Calculated properties

* ScGd$_{3}$C [Pm$\bar{3}$m, cubic]: HSE06 magnetic moment 4.68 Bohr magnetons per atom
* Al$_{2}$Co$_{2}$Ta [Fmmm, orthorhombic]: LDA magnetic moment 0.52 Bohr magnetons per atom
* NiCuGe$_{3}$O$_{8}$ [Cm, monoclinic]: BEEF-vdW magnetic moment 0.23 Bohr magnetons per atom
* MnCaTe$_{2}$O$_{8}$ [C2/m, monoclinic]: r2SCAN+rVV10 magnetic moment 0.25 Bohr magnetons per atom
* Pb$_{4}$Cr [Im$\bar{3}$m, cubic]: AM05 (remark: not the ground state) magnetic moment 0.67 Bohr magnetons per atom
* 1T-VS$_{2}$, [11$\bar{2}$0]–[0001] shear strain: +1.12%: PBEsol+SOC magnetic moment 0.18 Bohr magnetons per atom
* InVF$_{3}$ [Pm$\bar{3}$m, cubic], (111) biaxial strain, ε = -2%: PBEsol magnetic moment 0.00 Bohr magnetons per atom
* VSnHf$_{2}$O$_{8}$ [Cmm2, orthorhombic]: revPBE0 magnetic moment 0.08 Bohr magnetons per atom
* Zr2MnCo6Sn3 [Immm]: r²SCAN magnetic moment 0.75 Bohr magnetons per atom
* NaRuF6 [R-3, no. 148], (0001) plane strained biaxially by -1%: LDA magnetic moment 0.38 Bohr magnetons per atom
* CuCo$_{2}$Hf [P4/mmm, tetragonal]: BLYP magnetic moment 0.18 Bohr magnetons per atom
* Ca2DyS3 [P-3m1]: HSE06 magnetic moment 0.68 Bohr magnetons per atom